First-principles data

amorphous phase of InGaZnO₄ (3 K/ps quench), In atom (bonded to 5 O; 3.90 Å from the defect) at an O vacancy holding one H (charge +1; as H on metal; the missing O was bonded to 1 In, 1 Ga and 1 Zn; nearest metals In at 1.7 Å, Ga at 2.1 Å, Zn at 2.2 Å, Zn at 2.8 Å and Ga at 3.0 Å) by LAK on r2SCAN geometries (remark: such values missed their lab check, which had only other elements; a learned potential made the glass) => ¹¹⁵In quadrupole coupling C_Q (eQV_zz/h) 375 MHz